When Al3Y in P63/mmc (0.2 at.% excess Al) is calculated with RPBE + transition-state theory with r²SCAN vibrations (remark: the same calculation in r2SCAN missed its lab check on diffusion in compounds; a lower path may exist), the log10 of the mass-transport (not tracer) diffusion coefficient of whole formula units in cm²/s at 300 °C along the c axis is -29.0 and the log10 of the mass-transport (not tracer) diffusion coefficient of whole formula units in cm²/s at 400 °C along the c axis is -24.9.